First-principles data

Within PBEsol, Ru2V2CN3 (Cmmm) (on the lattice of Ti2V2CN3) is found to have a DOS near E_F (about ±0.2 eV) of 0.822 states/eV per atom.
La3HfN2 (I4/mmm) was studied in r2SCAN, where its DOS near E_F (about ±0.2 eV) equals 0.866 states/eV per atom.